crystal & space group & case & method & remark & result & experimental value \\
\hline
Hf2TiNi & P4mm & - & HSE06 hybrid DFT & - & density of states within about 0.2 eV of the Fermi energy 0.785 states/eV per atom; avg. Fermi velocity vF 3.183 10⁵ m/s & - \\
Y3Sc3CuSi2 & P-62m, No. 189 & - & vdW-DF3-opt2 & doubtful: the average over energy may be far from the value at the Fermi level itself, and can even change the other way & density of states within about 0.2 eV of the Fermi energy 1.511 states/eV per atom & - \\
GeP & P-6m2, No. 187 & - & DFT-LDA & - & density of states within about 0.2 eV of the Fermi energy 0.422 states/eV per atom; avg. Fermi velocity vF 10.91 10⁵ m/s & - \\
CoPt2Al4 & R-3m, No. 166 & (0001) plane strained biaxially by -1.2% & r2SCAN meta-GGA & - & density of states within about 0.2 eV of the Fermi energy 0.145 states/eV per atom; strain energy 4.482 meV atom⁻¹; ⟨σ∥⟩ (tension positive) -4.141 GPa & - \\
full-Heusler MnCo2Sn & - & (001) plane strained biaxially by -1.5% & PBEsol+SOC & - & density of states within about 0.2 eV of the Fermi energy 0.329 states/eV per atom; largest atomic spin magnetic moment 3.148 μB; magnitude of the largest atomic orbital magnetic moment 0.033 μB & unstrained MnCo2Sn (L2_1, Fm-3m): ordered moment 3.6 μB (for Mn) \\
InBNAs & R3m, No. 160 & strained +1.5% in shear between [1-100] and [0001] & r2SCAN meta-GGA & - & density of states within about 0.2 eV of the Fermi energy 0.028 states/eV per atom; strain energy 0.495 meV atom⁻¹; shear stress component 0.705 GPa & - \\
ZrGa2 & P6/mmm & - & BEEF-vdW & - & density of states within about 0.2 eV of the Fermi energy 0.207 states/eV per atom; avg. Fermi velocity vF 4.552 10⁵ m/s & - \\
A15 V3Ge & Pm-3n, No. 223 & -0.5% strain applied along the [001] axis & WC & - & density of states within about 0.2 eV of the Fermi energy 1.545 states/eV per atom & - \\
AlTi & Cmme & - & DFT (PBEsol) & doubtful: it relaxed to a cell whose proportions differ from the given one's by over 8% & density of states within about 0.2 eV of the Fermi energy 0.924 states/eV per atom; avg. Fermi velocity vF 2.660 10⁵ m/s; intraband plasma frequency ωp (isotropic average) 4.383 eV; basal-plane Drude plasma energy ħω_p 4.431 eV; Drude plasma energy ħω_p along the c axis 4.284 eV; directionally averaged resistivity–mean free path product 10.59 10⁻¹⁶ Ω m² & - \\
Co2AlSi & Fm-3m & -0.8% biaxial strain in the (110) plane & r2SCAN meta-GGA & - & density of states within about 0.2 eV of the Fermi energy 0.251 states/eV per atom; avg. Fermi velocity vF 7.136 10⁵ m/s; spin polarization P close to the Fermi level 56.26 %; largest atomic spin magnetic moment 0.729 μB; strain energy 1.926 meV atom⁻¹; ⟨σ∥⟩ (tension positive) -3.681 GPa & - \\
Rh3Pd & I4/mmm & - & BLYP & - & density of states within about 0.2 eV of the Fermi energy 1.807 states/eV per atom; avg. Fermi velocity vF 3.037 10⁵ m/s & - \\
LiIrBi2O6 & R3, No. 146 & (11-20) plane strained biaxially by -1.2% & optB86b-vdW & - & density of states within about 0.2 eV of the Fermi energy 0.462 states/eV per atom & - \\
Au2Cu2SnSb & I4mm, No. 107 & - & DFT (PBEsol) & - & density of states within about 0.2 eV of the Fermi energy 0.311 states/eV per atom; arithmetic mean of the Voigt and Reuss shear moduli 30.63 GPa; Hill-averaged Young's modulus 84.05 GPa; single-crystal elastic constant C11 148.3 GPa; single-crystal elastic constant C12 69.23 GPa; single-crystal elastic constant C13 99.25 GPa & - \\
Co5Ni & P4/mmm & - & HSE06 hybrid DFT & doubtful: the run may have ended in a false, metastable or unconverged electronic or spin state & density of states within about 0.2 eV of the Fermi energy 0.386 states/eV per atom; spin polarization P close to the Fermi level -52.94 %; single-crystal elastic constant C11 121.6 GPa; single-crystal elastic constant C12 39.00 GPa; single-crystal elastic constant C13 157.4 GPa; single-crystal elastic constant C33 250.4 GPa & - \\
NiAs-type SnCu & - & (10-10) plane strained biaxially by -1.2% & HSE06 hybrid DFT & doubtful: the k-mesh, or the interpolation on it, may be too coarse & density of states within about 0.2 eV of the Fermi energy 0.260 states/eV per atom; avg. Fermi velocity vF 13.41 10⁵ m/s & - \\
BaRuAs & P4/nmm, No. 129 & - & r2SCAN meta-GGA & - & density of states within about 0.2 eV of the Fermi energy 0.625 states/eV per atom; intraband plasma frequency ωp (isotropic average) 2.227 eV; basal-plane Drude plasma energy ħω_p 2.420 eV; Drude plasma energy ħω_p along the c axis 1.779 eV; directionally averaged resistivity–mean free path product 31.89 10⁻¹⁶ Ω m²; in-plane ρ0 × λ (⊥ c) 27.58 10⁻¹⁶ Ω m² & - \\